Simulation summary

CrFe<sub>4</sub>Rh in F-43m, neutral vacant rhodium site, vs. pure elements, 24 atoms/cell by mBEEF (remark: doubtful: it includes the strain energy of another functional's geometry) -> E<sub>form</sub> 3.8 eV
KLa<sub>2</sub>TaO<sub>6</sub> in C2/m, neutral vacant oxygen site (site 4 of 4), vs. pure elements, 40 atoms/cell by r2SCAN meta-GGA -> E<sub>form</sub> 6.4 eV
Sc<sub>2</sub>Ru<sub>3</sub>Co in R-3m, neutral vacant cobalt site, vs. pure elements, 24 atoms/cell by r2SCAN meta-GGA -> E<sub>form</sub> 1.7 eV
MgNbPt2 in P4/mmm, neutral H interstitial, 32-atom cell, from the pure elements by DFT (PBEsol) -> E<sub>form</sub> 0.1 eV